Calculated properties

1. BaCu$_{2}$Ga$_{5}$ (space group #71): DFT (PBEsol) Debye temperature (elastic) 299.7 K
2. Y$_{3}$AsS$_{2}$ (space group #71): DFT (PBEsol) Debye temperature (elastic) 388.5 K
3. Ta$_{2}$SnSe$_{4}$ (space group #44): DFT (PBEsol) Debye temperature (elastic) 237.4 K
4. BeZn$_{2}$CdSeTe$_{3}$ (space group #8): hybrid DFT (HSE06) Debye temperature (elastic) 230.2 K
5. PdAuIn2 (space group P4/mmm): DFT (PBEsol) Debye temperature (elastic) 147.3 K
6. Cd$_{2}$YAg (space group #44): DFT (PBEsol) Debye temperature (elastic) 214.9 K
7. Sr$_{2}$AsCl (space group #166): DFT-LDA Debye temperature (elastic) 250.9 K
8. Au3Ag2Sn2 (space group C2/m): DFT (PBEsol) Debye temperature (elastic) 136.6 K